First-principles data

Calculations on KBaP (space group F-43m) ((110)-plane biaxial strain: -2.4%) with DFT-LDA yield an atomic volume of 33 Å3/atom.

With GGA-PBEsol, we obtain for Ba2GaAgO4 (space group P4/mmm) an atomic volume of 16 Å3/atom.